With PET-MAD-S 1.6 (machine-learned potential), we obtain for Sn on the Hf site (site 2 of 2) in Hf$_{2}$ZrTaSe$_{8}$ [P2/m] (1/4 substitution) (remark: doubtful: it includes the strain energy of another functional's geometry) a substitution energy of 3.6 eV. Calculations on a sheet of GaTe with PBE yield an a-axis lattice constant of 4.130 angstrom and a vertical height h between the lowest and highest atoms of 5.024 angstrom. Calculations on Ti$_{3}$MoSi$_{2}$C$_{6}$(100) surface [C2] (film thickness 9.7 Å) with PBEsol yield a density of electronic states g(E) within roughly 0.2 eV on either side of the Fermi level of 0.278 states/eV per atom. Calculations on a nanosheet of BiSbTe$_{3}$ [R3m] (2 monolayers) with r2SCAN (remark: doubtful) yield an electron affinity χ of 4.2 eV.